compound  space group  case  method  remark  result
SnGeSb₂Se₂Te₃  Cm, No. 8  -  GGA-PBEsol  doubtful: the cell and its end members may not have kept one structure  enthalpy of mixing ΔH_mix from the Cm end members Ge₂Sb₂Se₂Te₃ and Sn₂Sb₂Se₂Te₃ -7.528 meV atom⁻¹
ZnGeN2  R3m  (11-20) surface, 4.8 Å film  PET-OMat-S+D3(BJ) (machine-learned potential)  -  E_surf 1.64 J/m²
In₃Ga₂AlP₆  Cm, No. 8  Pb atom occupying a Ga lattice site (PbGa) (site 2 of 2), 1-in-6 replacement  B3LYP  -  maximum site-projected spin moment 0.104 μB
Li₂TaSbO₆(11-20) slab  R-3, No. 148  d_slab = 5.2 Å  HSE06@PBE  -  calculated lowest direct band-gap energy E_dir 4.206 eV